Formula, System, Functional, Remark, Fermi-level-independent charge state in the band gap of amorphous Si3N4 [e]
a regular Si atom (as a self-trapping site) near the interface of SiO2 on Si3N4, "0.8 Å into the amorphous SiO2 from interface 2, at a site bonded to 1 N + 3 O", HSE06, one site in one model; shallow levels aren't counted, 0.00